Calculated properties

According to DFT-LDA, monoclinic palladium nickel germanide PdNiGe2 (space group P21/m) ((001) biaxial strain, ε = +3%) has a unit-cell parameter a of 5.673 Å, a b lattice parameter of 3.571 Å, a length of lattice vector c of 5.724 Å, a ρ of 8.890 g/cm^3, a mean nearest-neighbour distance of 2.384 Å and a shortest Ni–neighbor distance in the first coordination shell of 2.316 Å.

At the PBE+U level, EuNi3Ga2 (space group P6/mmm) shows a unit-cell parameter a of 9.215 Å and a length of lattice vector c of 3.868 Å.